- Y₂Cu [C2/m]: r2SCAN density of states at the Fermi level 0.81 per eV per atom
- Ca₂Pd₃CuSb₄ [P4̄m2]: r2SCAN density of states at the Fermi level 0.35 per eV per atom